Computed values

Compound & Space group & Theory & Highest thickness-shear piezoelectric coupling K² [%] & Maximum e$_{31}$,f of a clamped film [C/m²] & Maximum harvesting FOM (e$_{31}$,f)²/(ε_0ε_r) [GPa] \\
\hline
Ti$_{3}$Ni$_{3}$Te$_{2}$O$_{16}$ & No. 8 & r2SCAN+U and HSE06 & 3.6 & 0.61 & 3.6 \\
SnGeMoO$_{6}$ & No. 102 & r2SCAN and HSE06 & 0.1 & 0.14 & 0.15 \\
Nb$_{3}$SBr$_{7}$ & No. 156 & r2SCAN+rVV10 and r2SCAN & 1.9 & 0.17 & 0.4 \\
Al$_{2}$CuAgSe$_{4}$ & No. 121 & DFT-r2SCAN & 0.1 & 0.09 & 0.1 \\
ZnCu$_{2}$GeTe$_{2}$S$_{2}$ & No. 5 & DFT-r2SCAN & 0.2 & 0.13 & 0.1 \\
InMg$_{2}$SbN$_{4}$ & No. 31 & DFT-r2SCAN & 9.0 & 1.05 & 11.1 \\
Bi$_{4}$La$_{2}$O$_{9}$ & No. 5 & DFT-r2SCAN & 16.6 & 1.88 & 7.8 \\
Hf$_{3}$GeO$_{8}$ & No. 121 & DFT-r2SCAN & 66.0 & 6.23 & 105 \\
MoBa$_{2}$O$_{3}$F$_{4}$ & No. 9 & DFT-r2SCAN & 11.7 & 0.92 & 4.4 \\
ZnAg$_{2}$SiS$_{4}$ & No. 31 & DFT-r2SCAN & 4.5 & 0.41 & 2.4 \\
Ga$_{2}$ZnSeS$_{3}$ & No. 1 & DFT-r2SCAN & 0.5 & 0.13 & 0.22 \\
TiZnCu$_{2}$S$_{4}$ & No. 121 & DFT-r2SCAN & 0.1 & 0.15 & 0.2 \\
In4P6N12S & Cm & DFT-r2SCAN & 8.0 & 1.25 & 11.2 \\
Sc$_{2}$VO$_{8}$As & No. 119 & DFT-r2SCAN & 0.3 & 0.34 & 0.63 \\
SnGa$_{4}$S$_{7}$ & No. 7 & DFT-r2SCAN & 0.5 & 0.19 & 0.22 \\
RhTiAs & No. 216 & DFT-r2SCAN & 1.1 & 0.48 & 1.0 \\